Computed values

BiBa₂KO₅ (space group Immm) by hybrid DFT (HSE06) → computed lowest direct bandgap 2.97 eV, bandgap calculated with spin–orbit coupling (SOC) 2.97 eV, computed lowest direct bandgap including spin-orbit interaction 3.01 eV
UPbF₆ (space group Fm3̄m) by hybrid DFT (HSE06) → computed lowest direct bandgap 3.61 eV
Co₂MnV₃P₆O₂₄ (space group P1) by hybrid DFT (HSE06) → computed lowest direct bandgap 1.62 eV
TaHfInO₆ (space group P3̄1c) by hybrid DFT (HSE06) → computed lowest direct bandgap 4.80 eV, bandgap calculated with spin–orbit coupling (SOC) 4.63 eV, computed lowest direct bandgap including spin-orbit interaction 4.80 eV
MnFe₂Ti₃P₆O₂₄ (space group P1) by hybrid DFT (HSE06) → computed lowest direct bandgap 2.16 eV
WKF₆ (space group Immm) by r2SCAN+U → computed lowest direct bandgap 1.98 eV, bandgap calculated with spin–orbit coupling (SOC) 1.97 eV
ZrTaVO6 (space group P42nm) by hybrid DFT (HSE06) → computed lowest direct bandgap 3.00 eV, bandgap calculated with spin–orbit coupling (SOC) 2.99 eV
NiGeS (space group Pca2₁) by hybrid DFT (HSE06) → computed lowest direct bandgap 0.58 eV, bandgap calculated with spin–orbit coupling (SOC) 0.37 eV, computed lowest direct bandgap including spin-orbit interaction 0.56 eV
DySm₃O₆ (space group R3̄) by DFT (r2SCAN) (remark: 4f levels left out) → computed lowest direct bandgap 4.50 eV
C₁₂H₈MnN₂O₄ (space group C2/c) by hybrid DFT (HSE06) → computed lowest direct bandgap 3.24 eV
Tl2CdSnCl6 (space group R-3) by hybrid DFT (HSE06) → computed lowest direct bandgap 3.66 eV, bandgap calculated with spin–orbit coupling (SOC) 3.07 eV, computed lowest direct bandgap including spin-orbit interaction 3.62 eV
PdMgLi₂O₄ (space group P2/m) by hybrid DFT (HSE06) → computed lowest direct bandgap 2.65 eV, bandgap calculated with spin–orbit coupling (SOC) 2.54 eV
elpasolite-type GaNaK₂F₆ (space group Fm3̄m) by hybrid DFT (HSE06) → computed lowest direct bandgap 8.71 eV, bandgap calculated with spin–orbit coupling (SOC) 8.70 eV
IrI₂Cl (space group C2/m) by hybrid DFT (HSE06) → computed lowest direct bandgap 2.37 eV, bandgap calculated with spin–orbit coupling (SOC) 2.25 eV, computed lowest direct bandgap including spin-orbit interaction 2.34 eV
Tl₂RbBrF₂ (space group P2₁/m) by r2SCAN+rVV10 → computed lowest direct bandgap 3.72 eV, bandgap calculated with spin–orbit coupling (SOC) 3.19 eV
Pt₄TiHf₂Sb₄ (space group I4̄2m) by hybrid DFT (HSE06) → computed lowest direct bandgap 1.61 eV, bandgap calculated with spin–orbit coupling (SOC) 1.18 eV, computed lowest direct bandgap including spin-orbit interaction 1.53 eV